Calculated properties

## W(110)-(2×1)-O (0.5 ML, threefold hollow sites), reaction MoF6 → MoF5* + F*, 1.13 nm² cell, gas at 10 Pa
transition-state theory on rev-vdW-DF2//r²SCAN+rVV10 results
remark: this method missed its lab check on sticking probabilities; other bonds change too
decadic logarithm of the reverse reaction rate constant, k in s⁻¹, at 250 °C: 11.5